At the r2SCAN level, HfZrO4 [P-4m2] shows a density of 8.31 g/cc and an energy above the convex hull of competing phases of 40 meV per atom.

At the r2SCAN level, the Ti-W compound Ti2W [P-3m1] shows a density of 9.48 g/cc, an energy above the convex hull of competing phases of 47 meV per atom and an electronic DOS g(EF) of 1.02 per eV per atom.